Calculated properties

Within r²SCAN+U, CeVO4 (cerium vanadate) (space group I41/amd) is found to have a bulk over shear modulus of 3.05, a longitudinal sound speed of 5.86 km/s, a transverse sound speed of 2.80 km/s, a mean sound speed of 3.15 km/s, a Debye temperature of 382 K and a minimum lattice thermal conductivity of 1.1 W/(m K).

EuCd2 (space group Imma) was studied in r2SCAN (remark: metallic, and in good metals electrons carry most of the heat), where its bulk over shear modulus equals 2.94, its longitudinal sound speed equals 2.77 km/s, its transverse sound speed equals 1.34 km/s, its mean sound speed equals 1.50 km/s, its Debye temperature equals 149 K and its minimum lattice thermal conductivity equals 0.33 W/(m K).

LaMgSi (space group P4/nmm) was studied in r2SCAN (remark: metallic, and in good metals electrons carry most of the heat), where its bulk over shear modulus equals 1.41, its longitudinal sound speed equals 5.28 km/s, its transverse sound speed equals 3.19 km/s, its mean sound speed equals 3.53 km/s, its Debye temperature equals 362 K and its minimum lattice thermal conductivity equals 0.77 W/(m K).

YbRh6As4 (space group P-6m2) was studied in r2SCAN (remark: metallic, and in good metals electrons carry most of the heat), where its bulk over shear modulus equals 3.05, its longitudinal sound speed equals 5.07 km/s, its transverse sound speed equals 2.42 km/s, its mean sound speed equals 2.72 km/s, its Debye temperature equals 325 K and its minimum lattice thermal conductivity equals 0.89 W/(m K).

Within r2SCAN, Sc4Mo2Ga3C3 (space group C2/c) (remark: metallic, and in good metals electrons carry most of the heat) is found to have a bulk over shear modulus of 1.65, a longitudinal sound speed of 6.59 km/s, a transverse sound speed of 3.82 km/s, a mean sound speed of 4.23 km/s, a Debye temperature of 509 K and a minimum lattice thermal conductivity of 1.3 W/(m K).

TiTa2Te4 (space group C2/m) was studied in r2SCAN (remark: metallic, and in good metals electrons carry most of the heat), where its bulk over shear modulus equals 1.64, its longitudinal sound speed equals 3.81 km/s, its transverse sound speed equals 2.21 km/s, its mean sound speed equals 2.45 km/s, its Debye temperature equals 252 K and its minimum lattice thermal conductivity equals 0.54 W/(m K).

Within r2SCAN, NaSrCoH6 (space group F-43m) is found to have a bulk over shear modulus of 1.54, a longitudinal sound speed of 5.07 km/s, a transverse sound speed of 2.99 km/s, a mean sound speed of 3.31 km/s, a Debye temperature of 450 K and a minimum lattice thermal conductivity of 1.3 W/(m K).

CoPt3O6 (space group Cmmm) was studied in r²SCAN+U, where its bulk over shear modulus equals 2.72, its longitudinal sound speed equals 5.48 km/s, its transverse sound speed equals 2.72 km/s, its mean sound speed equals 3.05 km/s, its Debye temperature equals 407 K and its minimum lattice thermal conductivity equals 1.2 W/(m K).

Within r2SCAN, HfNF (space group P21/c) is found to have a bulk over shear modulus of 2.55, a longitudinal sound speed of 5.02 km/s, a transverse sound speed of 2.55 km/s, a mean sound speed of 2.85 km/s, a Debye temperature of 367 K and a minimum lattice thermal conductivity of 1.1 W/(m K).

RbGa3S5 (space group P21/c) was studied in r²SCAN+rVV10, where its bulk over shear modulus equals 1.94, its longitudinal sound speed equals 3.35 km/s, its transverse sound speed equals 1.85 km/s, its mean sound speed equals 2.06 km/s, its Debye temperature equals 211 K and its minimum lattice thermal conductivity equals 0.46 W/(m K).

Li2CdSiS4 (space group Pmn21) was studied in r2SCAN, where its bulk over shear modulus equals 2.34, its longitudinal sound speed equals 4.94 km/s, its transverse sound speed equals 2.58 km/s, its mean sound speed equals 2.89 km/s, its Debye temperature equals 313 K and its minimum lattice thermal conductivity equals 0.75 W/(m K).

Within r2SCAN, Sc8FeGa3 (space group P63mc) (remark: metallic, and in good metals electrons carry most of the heat) is found to have a bulk over shear modulus of 1.73, a longitudinal sound speed of 5.39 km/s, a transverse sound speed of 3.08 km/s, a mean sound speed of 3.43 km/s, a Debye temperature of 375 K and a minimum lattice thermal conductivity of 0.87 W/(m K).

Within r2SCAN, Pd2HfSb (space group P63/mmc) (remark: metallic, and in good metals electrons carry most of the heat) is found to have a bulk over shear modulus of 4.00, a longitudinal sound speed of 4.20 km/s, a transverse sound speed of 1.82 km/s, a mean sound speed of 2.06 km/s, a Debye temperature of 231 K and a minimum lattice thermal conductivity of 0.62 W/(m K).

La2MnCuAs2O2 (space group P-4m2) was studied in r2SCAN (remark: metallic, and in good metals electrons carry most of the heat), where its bulk over shear modulus equals 1.94, its longitudinal sound speed equals 4.55 km/s, its transverse sound speed equals 2.52 km/s, its mean sound speed equals 2.80 km/s, its Debye temperature equals 315 K and its minimum lattice thermal conductivity equals 0.76 W/(m K).

Within r2SCAN, CaYIn6 (space group P4/mmm) (remark: metallic, and in good metals electrons carry most of the heat) is found to have a bulk over shear modulus of 1.92, a longitudinal sound speed of 3.56 km/s, a transverse sound speed of 1.98 km/s, a mean sound speed of 2.20 km/s, a Debye temperature of 224 K and a minimum lattice thermal conductivity of 0.49 W/(m K).

Within r2SCAN, Ca2Ni4GeSi3 (space group P-4m2) (remark: metallic, and in good metals electrons carry most of the heat) is found to have a bulk over shear modulus of 2.10, a longitudinal sound speed of 6.10 km/s, a transverse sound speed of 3.29 km/s, a mean sound speed of 3.67 km/s, a Debye temperature of 441 K and a minimum lattice thermal conductivity of 1.1 W/(m K).